Calculated properties

[r2SCAN + spin-orbit coupling] cubic cesium potassium yttrium fluoride Cs2KYF6 (No. 225), electrons: thermopower at 600 K for a doping level of 1e+18 cm⁻³ = -489 μV/K, thermopower at 600 K for a doping level of 1e+19 cm⁻³ = -294 μV/K, thermopower at 600 K for a doping level of 1e+20 cm⁻³ = -121 μV/K
[DFT-r2SCAN] D022 TiAl3 (No. 139): ħω_p = 4.4 eV, root-mean-square Fermi velocity = 0.54 ×10⁶ m/s, spin-summed Fermi-level DOS = 0.39 per eV per atom, electron-phonon coupling strength = 0.17, transport e-ph coupling strength (λtr) = 0.18, λtr-weighted median phonon energy = 32 meV
[DFT-r2SCAN] rhombohedral SmZnPO (No. 166): electron Fröhlich coupling constant = 1.11, electron-polaron binding energy Eb = 55 meV, electron-polaron mass m_pol = 0.93 m_0, dimensionless Fröhlich hole–phonon coupling constant = 0.929, binding energy of the hole polaron = 46 meV, m_pol (holes) = 0.54 m_0
[HSE06 + spin-orbit coupling] monoclinic C12H6Li2O4 (No. 14), electrons: thermopower at 600 K for a doping level of 1e+18 cm⁻³ = -745 μV/K, thermopower at 600 K for a doping level of 1e+19 cm⁻³ = -546 μV/K, thermopower at 600 K for a doping level of 1e+20 cm⁻³ = -348 μV/K, thermopower at 600 K for a doping level of 1e+21 cm⁻³ = -149 μV/K
[DFT-r2SCAN] BaTiSeS2 (C2221) (remark: has imaginary modes; may be too low, without LO-TO splitting): high-frequency edge of the phonon DOS = 443 cm⁻¹
[r2SCAN + spin-orbit coupling] Hf2FePdSb2 (I-42d), electrons (remark: The undoped crystal's own electrons and holes change the coefficient by 10 μV/K or more up to 10¹⁹ per cm³ at 900 K, and the second set's often at heavier doping and lower temperature too. Those values hang on the gap, and on giving electrons and holes the same relaxation time. HSE06 gives these bands a gap of 1.20 eV): largest ratio of power factor to scattering time at room temperature = 8.3 ×10¹⁰ W/(m K² s), largest ratio of power factor to scattering time at 600 K = 30 ×10¹⁰ W/(m K² s), largest ratio of power factor to scattering time at 900 K = 56 ×10¹⁰ W/(m K² s)
[DFT-r2SCAN] monoclinic barium bismuth oxide Ba5Bi2O10 (No. 9): Psp = 9.1 μC cm⁻², ferroelectric switching barrier (upper bound) = 21.1 meV per atom, polar well depth ΔE per atom (upper bound) = 21.1 meV per atom, intrinsic coercive field Ec (upper bound) = 30.9 MV/cm, excess energy of the non-polar reference phase over the polar crystal = 21.1 meV per atom
[DFT-r2SCAN] rhombohedral barium ytterbium bismuth oxide Ba2YbBiO6 (No. 148), T = 300 K: 50% thermal conductivity accumulation frequency at 100 nm grain size = 101 cm⁻¹, 90% thermal conductivity accumulation frequency at 100 nm grain size = 251 cm⁻¹
[DFT-r2SCAN] NASICON-type CaZr4(PO4)6: rms displacement of O along c at 298 K = 0.121 Å, √⟨u_⊥c²⟩ of O at 298 K = 0.117 Å
[DFT-r2SCAN] cubic lithium indium rhodium oxide LiInRh4O8 (No. 216) (remark: signs depend on the cell's orientation): piezoelectric stress coefficient e14 = 0.25 C/m²
[DFT-r2SCAN] orthorhombic Sc5As4Te (No. 71): high-frequency edge of the phonon DOS = 285 cm⁻¹, average phonon wavenumber = 176 cm⁻¹, Debye temperature from the first moment of the phonon density of states = 337 K, largest frequency gap in the phonon band structure = 7 cm⁻¹, ZPVE = 32.7 meV per atom, constant-volume specific heat capacity at 298 K = 0.358 kJ/(kg K)
[DFT-r2SCAN] La2ScVS6 (P21/c), at 300 K: size of cubic forces relative to harmonic forces in per cent for classical thermal motion = 18, Γ_4ph as a percentage of Γ_total for heat-carrying phonons = 4, percentage of lattice thermal conductivity from wave-like tunnelling = 12